DFT results

r²SCAN predicts that PtNi2Al3 intermetallic [#123] has a resistivity from phonons at 300 K (in the basal plane) of 9.876 μΩ cm, a resistivity from phonons at 300 K (along c) of 12.50 μΩ cm, an electron-phonon coupling constant λ of 0.515 and an electrons' mean free path at 300 K of 12.78 nm.
r²SCAN predicts that the lanthanum cadmium copper silicide La2CdCuSi2 [#187] (remark: doubtful) has a resistivity from phonons at 300 K (in the basal plane) of 150.0 μΩ cm, a resistivity from phonons at 300 K (along c) of 545.6 μΩ cm, an electron-phonon coupling constant λ of 1.036 and an electrons' mean free path at 300 K of 1.218 nm.
r²SCAN gives the lanthanum magnesium platinum germanide LaMgPtGe2 [#119] a resistivity from phonons at 300 K (in the basal plane) of 19.89 μΩ cm, a resistivity from phonons at 300 K (along c) of 25.91 μΩ cm, an electron-phonon coupling constant λ of 0.287 and an electrons' mean free path at 300 K of 11.07 nm.
r²SCAN gives the strontium magnesium silver silicide SrMgAgSi2 [#119] a resistivity from phonons at 300 K (in the basal plane) of 10.21 μΩ cm, a resistivity from phonons at 300 K (along c) of 11.32 μΩ cm, an electron-phonon coupling constant λ of 0.176 and an electrons' mean free path at 300 K of 22.05 nm.
r²SCAN gives HfV5C3N3 [#156] (remark: doubtful) a resistivity from phonons at 300 K (in the basal plane) of 83.53 μΩ cm, a resistivity from phonons at 300 K (along c) of 204.5 μΩ cm, an electron-phonon coupling constant λ of 1.404 and an electrons' mean free path at 300 K of 2.409 nm.
GGA-PBEsol gives Ti3Ru4Al [R-3m] a resistivity from phonons at 300 K (in the basal plane) of 15.37 μΩ cm, a resistivity from phonons at 300 K (along c) of 14.11 μΩ cm, an electron-phonon coupling constant λ of 0.260 and an electrons' mean free path at 300 K of 12.68 nm.
r²SCAN gives V2InN [P63/mmc] a resistivity from phonons at 300 K (in the basal plane) of 41.45 μΩ cm, a resistivity from phonons at 300 K (along c) of 91.24 μΩ cm, an electron-phonon coupling constant λ of 0.708 and an electrons' mean free path at 300 K of 2.324 nm.
r²SCAN gives the titanium tantalum nitride TiTa3N4 [#187] (on the lattice of TiMo3N4) a resistivity from phonons at 300 K (in the basal plane) of 26.17 μΩ cm, a resistivity from phonons at 300 K (along c) of 261.5 μΩ cm, an electron-phonon coupling constant λ of 0.511 and an electrons' mean free path at 300 K of 5.100 nm.